Simulation summary

HISS run on Cl on O's site in amorphous In2O3 (remark: a learned potential made the glass; not checked against measurements; the sites that gave a value needn't be typical; some of the neutral vacancies are shallow in r2SCAN, and may ionise in a larger cell) finished: standard deviation over sites of the Fermi level, counted upwards from the conduction band minimum, at which the ion takes two electrons and parts into a neutral O vacancy and a distant ion (charge +1) = 0.13 eV
HISS run on one F atom replacing one O atom in amorphous In-Zn oxide (In:Zn atomic ratio 5:1) (remark: a learned potential made the glass; not checked against measurements; the sites that gave a value needn't be typical; some of the neutral vacancies are shallow in r2SCAN, and may ionise in a larger cell) finished: standard deviation over sites of the Fermi level, counted upwards from the conduction band minimum, at which the ion takes two electrons and parts into a neutral O vacancy and a distant ion (charge +1) = 0.48 eV